MACE-MPA-0 (machine-learned potential) run on BeCu₂I₄ [#121] finished: volume = 31 Å³/atom
PBEsol run on Hg₄ZnSe₅ [#160] finished: volume = 28 Å³/atom